r²SCAN + SOC predicts that C$_{10}$H$_{13}$NO$_6$ (space group P1, #1) has a r2SCAN+SOC band gap of 4.64 eV.
r²SCAN + SOC predicts that C8H22N2O7 (space group P21) has a r2SCAN+SOC band gap of 5.25 eV.
r²SCAN + SOC predicts that C4H4AgF4N2NbO (space group Cmce) has a r2SCAN+SOC band gap of 1.50 eV.
r²SCAN + SOC gives Ba3Sb2P (space group P-62m) a r2SCAN+SOC band gap of 0.39 eV.
r²SCAN + SOC predicts that NaBaAsS$_3$ (space group P2$_1$/c, #14) has a r2SCAN+SOC band gap of 2.14 eV.
r²SCAN + SOC predicts that SbSeS$_5$ (space group P1, #1) has a r2SCAN+SOC band gap of 1.78 eV.
r²SCAN + SOC predicts that KTlZn2Cl8 (space group C2/m) has a r2SCAN+SOC band gap of 1.98 eV.
r²SCAN + SOC gives CaCdI$_4$ (space group C2/m, #12) a r2SCAN+SOC band gap of 2.49 eV.